Simulation summary

[RPBE//rev-vdW-DF2] bond-breaking step that turns adsorbed SiHCH3 into adsorbed SiCH3 plus hydrogen adatom on Co/Si-terminated CoSi2(110): activation energy from the adsorbed reactant = 0.09 eV
[optB88-vdW//rev-vdW-DF2] CH3NH2* → CH3NH* + H* on the Si-terminated TaSi2(10-12) surface (remark: the same calculation in rev-vdW-DF2 missed its lab check): activation energy from the adsorbed reactant = 0.97 eV, transition-state energy relative to the gas-phase reactant = -0.07 eV
[r2SCAN+rVV10//rev-vdW-DF2] CH2C* → CH2* + C* on Si-terminated tetragonal WSi2(112) (remark: the same calculation in rev-vdW-DF2 missed its lab check; the surface itself rearranges; the saddle has no imaginary mode on a rigid slab; the saddle is mainly another motion than the bond's breaking): activation energy from the adsorbed reactant = 1.21 eV
[r2SCAN+rVV10//rev-vdW-DF2] reaction Al(EtCp)I* → AlI* + (EtCp)* on Al/Ir-terminated IrAl(110) (remark: the same calculation in rev-vdW-DF2 missed its lab check): activation energy from the adsorbed reactant = 0.38 eV
[optB88-vdW//rev-vdW-DF2] decomposition of adsorbed CCCC to adsorbed CCC and adsorbed atomic carbon on the Ir(211) surface (remark: the same calculation in rev-vdW-DF2 missed its lab check): activation energy from the adsorbed reactant = 1.13 eV
[optB88-vdW//rev-vdW-DF2] surface reaction HF(ads) → F(ads) + H(ads) on Mo(110) (remark: the same calculation in rev-vdW-DF2 missed its lab check): activation energy from the adsorbed reactant = 0.11 eV, transition-state energy relative to the gas-phase reactant = -0.21 eV
[RPBE//rev-vdW-DF2] reaction Cu(dmap)2* → Cu(CH3N(CH3)CH2C(CH3)O)(dmap)* + H* on Al-terminated θ-CuAl2(001) precovered with 15.9 Al per nm², 1.83 nm² cell, dmap: 1-dimethylamino-2-propoxide (remark: an adsorbed state may be short-lived): activation energy from the adsorbed reactant = 1.53 eV
[r2SCAN+rVV10//rev-vdW-DF2] reaction Ti(CH3CH(CH3)O)4(NH3)* → Ti(CH3CH(CH3)OH)(CH3CH(CH3)O)3(NH2)* on N/Ti-terminated TiN(100) (remark: the same calculation in rev-vdW-DF2 missed its lab check; only an estimate, as no saddle converged): activation energy from the adsorbed reactant = 1.38 eV
[RPBE//rev-vdW-DF2] the reaction BHN(C(CH3)(NCH(CH3)2))(CH(CH3)2)* → BN(C(CH3)(NCH(CH3)2))(CH(CH3)2)* + H* on Co(0001): activation energy from the adsorbed reactant = 1.13 eV
[optB88-vdW//rev-vdW-DF2] the reaction SiH3Cl* → SiH3* + Cl* on Cu(111) (remark: the same calculation in rev-vdW-DF2 missed its lab check): activation energy from the adsorbed reactant = 0.32 eV, transition-state energy relative to the gas-phase reactant = 0.05 eV
[optB88-vdW//rev-vdW-DF2] reaction Ru(PhEt)(chd)* → Ru(PhEt)* + chd* on Ru(0001) precovered with 7.5 NH per nm², 1.59 nm² cell, PhEt: ethylbenzene, chd: 1,3-cyclohexadiene (remark: the same calculation in rev-vdW-DF2 missed its lab check on clean surfaces' barriers; DFT didn't follow the whole path): activation energy from the adsorbed reactant = 2.04 eV, transition-state energy relative to the gas-phase reactant = 0.82 eV
[r2SCAN+rVV10//rev-vdW-DF2] the reaction SiHF* → SiH* + F* on Si-terminated C54-TiSi2(111) (remark: the same calculation in rev-vdW-DF2 missed its lab check; the surface itself rearranges): activation energy from the adsorbed reactant = 0.93 eV
[rev-vdW-DF2] the reaction Mo((CH3)3CN)(N(CH3)2)2* → Mo(N(CH3)2)2* + (CH3)3CN* on Mo/N-terminated β-Mo2N(001) (remark: this method missed its lab check; the program warned about an electronic state; the barrier may be too low, as DFT didn't follow the whole path): activation energy from the adsorbed reactant = 1.03 eV
[RPBE//rev-vdW-DF2] dissociation of adsorbed W(CH3NCH2) into W* and CH3NCH2* on W(110): activation energy from the adsorbed reactant = 0.49 eV
[RPBE//rev-vdW-DF2] reaction SiHCl2* → SiHCl* + Cl* on Si-terminated ZrSi2(021) (axes c < a < b): activation energy from the adsorbed reactant = 0.53 eV
[optB88-vdW//rev-vdW-DF2] surface reaction IrH(PF3)3(a) → IrH(PF3)2(a) + PF3(a) over Si-terminated IrSi(011) (axes b < a < c) (remark: the same calculation in rev-vdW-DF2 missed its lab check): activation energy from the adsorbed reactant = 0.91 eV
[RPBE//rev-vdW-DF2] H–O bond scission in OH* to give H* and O* on Si-terminated hexagonal MoSi2(10-11): activation energy from the adsorbed reactant = 0.94 eV
[RPBE//rev-vdW-DF2] CH3C(CH2)C(CH2)CH2* → CH3C(CH)C(CH2)CH2* + H* on the Al-terminated RuAl(100) surface: activation energy from the adsorbed reactant = 1.39 eV
[r2SCAN+rVV10//rev-vdW-DF2] SiH2I* → SiH2* + I* on the Ni/Si-terminated NiSi(010) surface (lattice parameters b < a < c) (remark: the same calculation in rev-vdW-DF2 missed its lab check): activation energy from the adsorbed reactant = 0.11 eV
[r2SCAN+rVV10//rev-vdW-DF2] the reaction CHCHCHCHCH* → CHCHCHCHC* + H* on Rh(111) (remark: the same calculation in rev-vdW-DF2 missed its lab check; the slab's lower magnetic state isn't used): activation energy from the adsorbed reactant = 0.31 eV
[RPBE//rev-vdW-DF2] CH3CH(CH3)NCCHNC(CH3)CH3* dissociation into CH3CH(CH3)NCCH* and CH3C(CH3)N* on the Co/Si-terminated CoSi(100) surface (remark: the barrier may be too low, as DFT didn't follow the whole path): activation energy from the adsorbed reactant = 1.37 eV, transition-state energy relative to the gas-phase reactant = 0.19 eV
[optB88-vdW//rev-vdW-DF2] CH2NH2* → CHNH2* + H* on the Si-terminated NbSi2(10-12) surface (remark: the same calculation in rev-vdW-DF2 missed its lab check; the surface itself rearranges): activation energy from the adsorbed reactant = 1.15 eV
[r2SCAN+rVV10//rev-vdW-DF2] the reaction cyclo[CH2CH2CH2CH2CH2CH2]* → cyclo[CH2CH2CH2CH2CH2CH]* + H* on Ni(111) (remark: the same calculation in rev-vdW-DF2 missed its lab check): activation energy from the adsorbed reactant = 0.82 eV, transition-state energy relative to the gas-phase reactant = 0.09 eV
[optB88-vdW//rev-vdW-DF2] C2H2* -> CHC* + H* on δ-Ni2Si(100) with Ni termination, in the b < a < c setting (remark: the same calculation in rev-vdW-DF2 missed its lab check): activation energy from the adsorbed reactant = 1.15 eV, transition-state energy relative to the gas-phase reactant = -0.82 eV
[RPBE//rev-vdW-DF2] AlH(CH3)2I* → Al(CH3)2I* + H* on the Al-terminated Al3Ta(110) surface (remark: the saddle is mainly another motion than the bond's breaking): activation energy from the adsorbed reactant = 0.87 eV
[optB88-vdW//rev-vdW-DF2] bond-breaking step that turns adsorbed AlH(CH3)Cl into adsorbed AlH(CH3) plus chlorine adatom on Al/Ni-terminated NiAl(110) (remark: the same calculation in rev-vdW-DF2 missed its lab check): activation energy from the adsorbed reactant = 0.62 eV, transition-state energy relative to the gas-phase reactant = -1.25 eV